Calculated properties

compound & case & theory & remark & result \\
\hline
interstitial nitrogen just below the Al/Ir-terminated (110) surface of IrAl & 2.0 N atoms/nm², most stable site up to 2.15 Å deep & rev-vdW-DF2 & - & N vibrational frequency (lowest of three modes, frozen lattice) 383 cm-1; N vibrational frequency (second highest of three modes, frozen lattice) 452 cm-1; largest of the three nitrogen vibration frequencies in the rigid-lattice approximation 614 cm-1 \\
N penetration TS at Al3Ta(110) (Al-terminated) & 1.4 N atoms/nm², between its most stable site on the surface and that up to 2.15 Å deep & rev-vdW-DF2 & - & N vib. freq. (fixed host, lower of 2 modes ⊥ to path) 546 cm-1; upper transverse-mode frequency of nitrogen in the rigid-lattice approximation 689 cm-1 \\
N adatom on Mo(110) & 1.8 N atoms/nm², most stable site & rev-vdW-DF2 & - & N vibrational frequency (lowest of three modes, frozen lattice) 281 cm-1; N vibrational frequency (second highest of three modes, frozen lattice) 448 cm-1; largest of the three nitrogen vibration frequencies in the rigid-lattice approximation 557 cm-1 \\
an extra N atom in amorphous Ta2N & in one cell, at the most stable site, with nearby atoms Ta 2.14, Ta 2.14, Ta 2.15, Ta 2.19, Ta 2.20, Ta 2.48 Å away & r2SCAN & a learned potential made the glass & N vibrational frequency (frozen host, lowest of three modes) 477 cm-1; second-highest of the three vibrational frequencies of N in the frozen host 575 cm-1; highest of the three local vibrational mode (LVM) frequencies of N in the frozen host 584 cm-1 \\